Calculated properties

orthorhombic CsHgScTe$_3$ in Cmcm was studied in r²SCAN, where its volume per atom equals 36 Å3/atom. Within r2SCAN+rVV10, triclinic K$_2$Se$_3$Sn in P$\bar{1}$ is found to have a volume per atom of 33 Å3/atom. Within a study of an altermagnet's splitting in HSE06 (with r2SCAN's k-mesh correction), NiH2F4 in Fdd2 (remark: from a coarse k-mesh) is found to have a HSE06 mean altermagnetic band splitting of 0.023 eV. monoclinic CsPa$_2$RbS$_6$ in P2$_1$/m was studied in r2SCAN+rVV10, where its E$_f$ equals -1.8 eV atom⁻¹. Ca4U2O9 in P-3c1 was studied in r²SCAN, where its highest magnetic moment on any atom equals 0.86 μB, its saturation magnetic polarisation J$_s$ equals 0.00 T and its ferromagnetic stabilization energy relative to the lowest competing magnetic order equals -4 meV per magnetic atom. Within r²SCAN, Lu2Fe3Co in Pmna is found to have a magnetic moment of 1.2 μ_B/atom. tetragonal CuMoRbS$_4$ in I$\bar{4}$ was studied in r2SCAN+rVV10, where its magnetic moment equals 0.0 μ_B/atom. Within HSE06+D3, monoclinic AsHg$_3$IO$_4$ in Cc is found to have an E$_f$ of -0.7 eV atom⁻¹.